{"compound": "4H-SiC", "space_group": "P63mc", "system": "pair made of a vacant Si site and an interstitial O atom (Va_Si–O_i), at the h site of Si, total magnetic moment 1 μ_B for q = +1 and 0 μ_B for q = 0", "method": "r2SCAN meta-GGA", "remark": "the same atoms are lower as another defect; the spin is unsure; may be a broken-symmetry spin state; this method missed its lab check", "(+1/0) donor level above the valence band [eV]": 0.24, "(+1/0) donor level below the conduction band [eV]": 2.36}
{"compound": "reaction Ir(cod)(Cp)* + H* → Ir(cod)* + CpH* on Ir(211)", "system": "cod: 1,5-cyclooctadiene", "method": "optB88-vdW//rev-vdW-DF2", "remark": "this method puts whole depositions too far uphill; an adsorbate's ring lies on the surface, and has nearly left its metal", "energy of reaction with all species adsorbed separately [eV]": -1.58}